compound, symmetry, system, method, remark, "mean Y 3d BE shift vs. defect-free bulk in the initial-state approximation (2 atoms 2.9 Å from the defect centre, lower-valued of 2 groups at this distance) [eV]", "initial-state ΔEB(Y 3d) w.r.t. perfect crystal (one atom at r = 2.9 Å from defect center, higher-valued of 2 site types at this r) [eV]", "initial-state chemical shift of the yttrium 3d binding energy for one atom 4.6 Å from the centre of the defect, referenced to the perfect lattice [eV]"
cubic Y2O3, Ia-3, "Ge on Y's site next to a vacancy of O, charge +3, on the Y site with 6 O at 2.25 to 2.33 Å", DFT (r2SCAN), "such values missed their lab check, which had only other elements", 1.10, 1.22, 0.51